{"formula": "orthorhombic Si2N2O", "case": "Al hopping between interstitial positions, +3 charge state", "xc": "RPA+ on HSE06's orbitals", "remark": "this method missed its lab check", "migration barrier along [0 0 1] [eV]": 0.80}